DFT results

We ran r²SCAN on the (100) surface of MoCr3 [Cmcm] and found that its specific surface energy is 2.67 J/m^2.